Simulation summary

We ran vdW-DF2 on (CH3)2NH adsorbed on the clean W(110) surface (molecularly adsorbed at 0.88 per nm²) and found that its shortest bond from adsorbate N to surface W is 2.44 Å.